{"formula": "tetragonal Ba2SrTi3O9", "sg": "P4/mmm", "case": "-1.5% uniaxial strain along [100]", "xc": "r²SCAN", "remark": "doubtful", "hole mass (harmonic mean over directions) [m_e]": 1.240}
{"formula": "orthorhombic Ba3Ti2PbO9", "sg": "Amm2", "xc": "mBJ", "hole mass (harmonic mean over directions) [m_e]": 1.971}
{"formula": "Ca6GaN5", "sg": "P63/mcm", "xc": "PBEsol+D3", "hole mass (harmonic mean over directions) [m_e]": 2.236}
{"formula": "orthorhombic Ba2PbTiO6", "sg": "Pmm2", "case": "-3.6% uniaxial strain along [100], other dimensions held", "xc": "r²SCAN", "remark": "doubtful", "hole mass (harmonic mean over directions) [m_e]": 0.643}
{"formula": "ZrSnSe4", "sg": "I-4", "xc": "RPBE", "remark": "doubtful", "hole mass (harmonic mean over directions) [m_e]": 0.678}
{"formula": "tetragonal LaBeSbO", "sg": "P4/nmm", "xc": "r²SCAN", "hole mass (harmonic mean over directions) [m_e]": 0.286}
{"formula": "tetragonal SnZnO2", "sg": "P4mm", "xc": "DFT-LDA", "hole mass (harmonic mean over directions) [m_e]": 1.526}
{"formula": "monoclinic SrTiGeO5", "sg": "P21/c", "case": "+2.4% biaxial strain in the (001) plane", "xc": "GGA-PBEsol", "remark": "doubtful", "hole mass (harmonic mean over directions) [m_e]": 2.527}